First-principles data

* InAlO₃ in No. 155, ordering with R32 symmetry, 75% of pairs unlike: SevenNet-0+D3(BJ) (machine-learned potential) atomic volume 10.7 Å^3/atom
* RuAl₂ in No. 139, uniaxial strain ε = +1% along [100]: SevenNet-0 (machine-learned potential) atomic volume 14.1 Å^3/atom